When InCu₅Sc₆ (No. 65) is calculated with DFT-r2SCAN, the mean Sc Bader volume is 11.9 Å^3, the mean Cu Bader volume is 23.1 Å^3 and the mean In Bader volume is 28.4 Å^3.
We ran r²SCAN shifted to the HSE06 gap on Sn₂Ni₂TiZr (No. 6) and found that its calculated absorption onset energy minus bandgap is 0.62 eV, its direct-transition absorption onset at α = 10 × 10⁴ cm⁻¹ is 1.41 eV, its α_direct at λ = 589 nm is 55 per μm and its ideal solar cell efficiency for a 0.5 μm thick absorber with direct absorption only is 11.3 %.